compound	case	method	remark	ferroelectric modulation of the electron barrier height (polarisation away from minus towards the electrode) [eV]
short-circuited Pd(111)/wurtzite GaN(0001)/Pd(111) capacitor	film thickness 8 cation planes, face-centered cubic palladium strained in-plane to match the film, atomically sharp interfaces, single-domain state	RPBE on r²SCAN+rVV10 geometries	the same calculation in r2SCAN+rVV10 missed its lab check; includes any change in the interface's bonding	0.22